Calculated properties

Calculations on interstitial O at the asymmetric 104° grain boundary (2 -3 5)/(-1 0 -1) in MnP-type NiSi (site ranked 19 of 156 from the most stable by a learned potential, 0.79 solute atoms per nm²) with r2SCAN (remark: not checked against measurements; may depend on the cell's size) yield a segregation energy relative to the most stable site in bulk NiSi (negative if bound) of -1.22 eV.